{"compound": "pristine Al(111)", "system": "Ta atom (in Cl4Ta; bonded to 4 Cl, and to 4 Al of the surface) of the adsorbed product of the step TaCl5 → TaCl4* + Cl*, adsorbed at a surface density of 0.91 × 10¹⁴ per cm²", "method": "r2SCAN ΔSCF on r2SCAN+rVV10 geometries", "remark": "not checked against measurements; the product may have lower forms; less sure for a transition metal in a compound", "shift in Ta 4f7/2 core ionisation energy (binding energy plus adsorbate-free surface work function) relative to tantalum attached to 5 Cl in TaCl5 gas [eV]": -5.92, "tantalum 4f7/2 chemical shift (initial-state part, relative to tantalum bonded to 5 Cl in TaCl5 vapour, after adding the work function of the surface without adsorbates) [eV]": -2.60, "final-state (FS) term of the Ta 4f7/2 CLS (ref. Ta bound to 5 Cl in TaCl5 gas, adsorbate-free surface WF added) [eV]": -3.32}